ωB97M-V without VV10//ωB97X-D3(BJ) predicts that gaseous BMe2(Me-amd) (name: (N,N'-dimethylacetamidinato)dimethylborane) has a dipole moment μ of 3.87 D.
DFT (r2SCAN) gives a Zn atom (bonded to 5 O at 1.97 to 2.33 Å) in a-GaZnO (Ga:Zn = 1:5) (defect-free, quenched sample 6) (remark: such values missed their lab check; a learned potential made the glass) a nuclear quadrupole coupling constant C_Q of ⁶⁷Zn of 24.8 MHz and an asymmetry parameter η of the electric field gradient tensor of 0.80.
a mean-field microkinetic model on optB88-vdW//rev-vdW-DF2 (worse than guessing on published processes) gives thermal ALD of TiN on N/Ti-terminated TiN(100) from Ti(CH3)Cl3, then NH3 (doses: 10 Pa for 2 s then 100 Pa for 10 s, with 5 s purges) (remark: this model missed its lab check; the model lacks some of a nitride's states, so a lack of growth may be false; growth from the precursor alone may be false; the model has no sink for the precursor's carbon, so any that stays limits growth; no growth of TiN; that may be false, as this functional puts deposition too far uphill) a net N gain per ALD cycle at a substrate temperature of 100 °C of 0.00 atoms/nm², a net Ti gain per ALD cycle at a substrate temperature of 100 °C of 0.00 atoms/nm², a net N gain per ALD cycle at a substrate temperature of 200 °C of 0.00 atoms/nm², a net Ti gain per ALD cycle at a substrate temperature of 200 °C of 0.00 atoms/nm², a net N gain per ALD cycle at a substrate temperature of 300 °C of 0.00 atoms/nm² and a net Ti gain per ALD cycle at a substrate temperature of 300 °C of 0.00 atoms/nm².
B3LYP-D4/C-PCM with 12 explicit outer waters gives the aqueous [Mn(C2H4NO2)(OH)(H2O)3] complex (octahedral, sextet, ligand bound by 1 amine N and 1 carboxyl O; ligand, in any protonation state: glycinate) an average distance from manganese to the coordinated carboxyl oxygen of 2.239 Å, a dav(Mn–N_amine) of 2.287 Å, a ⟨r(Mn–OOH)⟩ of 2.095 Å, a mean Mn–O(aqua) distance of 2.280 Å, a number of H-bonds donated by the solute to the outer waters of 7 and a number of H-bonds accepted by the solute from the outer waters of 7.
DFT (r2SCAN) gives near-interfacial Cl_i defect in an a-Al2O3/a-InGa3Zn2O8 stack (1.3 Å into the amorphous InGa3Zn2O8 from interface 2, bonded to 1 Ga + 1 In + 1 Zn at charge +1, bonded to 1 Ga + 1 Zn at charge -1) (remark: one site in one model; a metastable level in HSE06; the glass itself may hold the carrier; includes a wider rearrangement of the stack; involves a charge at which the stack's own anions bond to each other; the defect moves or rebonds away from this site; not converged with the cell's size; the same calculation in HSE06 missed its lab check) a Fermi level above the amorphous InGa3Zn2O8 VBM at which charge states +1 and 0 have equal formation energy of 1.03 eV.
HISS predicts that a Si_i center in zinc-blende silicon carbide (net spin 1 μB at charge +1 and 0 μB at charge 0) (remark: one charge is never the lowest (negative U); from an extrapolated curve; such barriers missed their lab check, and real ones can be far lower) has a classical activation energy for hole capture at charge 0, from the CC diagram of 1.73 eV.
PBEsol on rescaled r2SCAN geometries predicts that a B_i center in ditantalum nitride (Ta2N) in P-31m (another low site, B next to 6 Ta and 1 N, host N displaced off the lattice sites, 2.09 Å from the nearest ideal Ta site) (remark: not checked against measurements; the lowest interstitial has a host atom off its site, which may take a high barrier to reach) has an E − E_min, E_min being r2SCAN's most stable B site (6 Ta neighbours, host N off its ideal sites), without zero-point correction of 0.06 eV.
HISS predicts that an O vacancy with 2 N in place of 2 O beside it near the interface of monoclinic HfO2(001) on amorphous SiO2 (0.7 Å into the monoclinic HfO2 from interface 1) (remark: one site in one model; not checked against measurements) has a passivation reaction energy (negative if exothermic) exchanging atoms with N2 molecules and O2 molecules (Fermi level at mid-gap of monoclinic HfO2) of 8.27 eV.
hybrid DFT (HSE06) predicts that Fe on Ga's site with added H near the interface of SiO2 on the polar faces of GaN (3.2 Å into the GaN from interface 1, the Ga face, (0001), of GaN against SiO2) (remark: one site in one model; its depth differs with its charge; this method missed its lab check) has an isotropic hyperfine coupling constant A_iso of the 57Fe nucleus with the most spin density, charge state -1 of -29.0 MHz.
B3LYP-D4/C-PCM gives the SiO2 model cluster SiF3-OSiH3 at the third transition state of its silicon–oxygen bond cleavage by H3PO4 in aqueous medium (4 further explicit waters, etchant at 1 mol/L, associative path; at this point: H transfer) a distance between the central Si and the leaving O of 1.817 Å and an imaginary frequency magnitude of 596 cm-1.
rev-vdW-DF2 predicts that the band of the rock of NH2 bonded to Si (the highest in wavenumber of 3 such; one mode per cell) at the reacting site after the step N-H* + Hf(NEtMe)4 → N-Hf(NEtMe)3* + HNEtMe on β-Si3N4(0001) with 6.0 NH2 and 6.0 NH per nm² (1.5 nm² cell) (remark: not checked against measurements; the product may have lower forms) has a surface-normal component of the infrared intensity per cell of 8.6 km/mol.
TASK on r2SCAN geometries predicts that C-substituted BAs (F-43m, As-site dopant fraction 6.25%, dopant concentration 2.3×10²¹ cm⁻³) (periodic array of neutral dopants, at the undoped r2SCAN lattice, no spin-orbit coupling) (remark: not checked against measurements) has a penetration of the Fermi level into the valence band of the impurity-free host with as many holes in a uniform negative background of 0.667 eV.
DD-PBE0 on HSE06 geometries gives a F_O-C_O pair in α-aluminum oxide in R-3c (charge 0, spin 1/2, about C1 symmetry, nucleus: F with 2 Al at 1.84 to 1.90 Å, part of the defect, 2.71 Å from the atom with the most spin) an isotropic ¹⁹F hyperfine coupling constant of -7.56 MHz, a ¹⁹F dipolar hyperfine coupling T (A∥ = A_iso + 2T) of 4.65 MHz and an atomic spin population (Voronoi partitioning) of 0.001 electrons.
PBEsol ΔSCF on r2SCAN+rVV10 geometries gives an N atom (bonded to 2 N, and to Zr of the surface) of intact adsorbed benzotriazole on bare monoclinic ZrO2(-111) (coverage 0.75 per nm²) (remark: its lab check passed, but had no case like this; less sure, as electrons probably drifted into a level that the hole pulls down) a N 1s binding energy (referenced to the vacuum level of the adsorbate-free surface, calibrated to one measured line) of 406.87 eV.
LDA on r2SCAN+rVV10 geometries predicts that a ferroelectric Pca2_1 Hf0.5Zr0.5O2(001) film sandwiched between W(110) electrodes under short-circuit conditions (8 cation planes thick, ordered alloy, bcc W strained to fit the film, abrupt single-domain model, polarization counted from cubic fluorite, with Ti in place of all the outermost cations at its top interface, polarized away from the top interface) (remark: not checked against measurements) has an n-type Schottky barrier shift at the top interface with respect to the stoichiometric case of 0.26 eV.
DFT (r2SCAN) gives an O atom (bonded to 3 In and 1 Ga at 1.87 to 2.46 Å) in a-InGaO (In:Ga = 3:1) (defect-free, quenched sample 7) (remark: such values missed their lab check; a learned potential made the glass; the sign means little, as η is near 1) a C_Q (e²qQ/h) of ¹⁷O of -2.58 MHz and an asymmetry parameter η of the electric field gradient tensor of 0.97.